DFT results

1. a single Ru adatom at an A step (with a square microfacet) of Ir(111): RPBE (remark: functionals disagree on its spin) energy at the step's foot relative to the terrace -1.306 eV